Calculated properties

CaC$_2$-II(010) (slab thickness = 8.2 Å) was studied in revTPSS (remark: doubtful: it includes the strain energy of another functional's geometry), where its surface energy equals 0.89 J/m².